Simulation summary

Q: What does DFT-PBEsol give for the (100) surface of GdCo2B2C (I4/mmm) (7.0 Å film)?
A: The magnetic moment per atom is 1.15 μB/atom.

Task: estimate the DFT-PBEsol result for Fe6Co (110) (I4/mmm) (9.9 Å film).
Answer: magnetic moment per atom 2.33 μB/atom